{"compound": "HfF4", "space_group": "P4/nbm", "method": "r²SCAN+rVV10", "total magnetic moment per atom [μB per atom]": 0.00}
{"compound": "Rb3FeCl5", "space_group": "I422", "method": "r²SCAN+U+rVV10", "ΔH_f [eV per atom]": -1.92}
{"compound": "WCCl", "space_group": "Pmmn", "method": "r²SCAN+rVV10", "ΔH_f [eV per atom]": -0.20}
{"compound": "LuCl3", "space_group": "C2/m", "measured": "density = 3.98 g/cm³ (given as specific gravity)", "method": "DFT-r2SCAN", "density ρ [g/cm^3]": 3.86, "energy relative to competing phases [meV/atom]": -1145, "cohesive energy of the solid [eV per atom]": 4.62}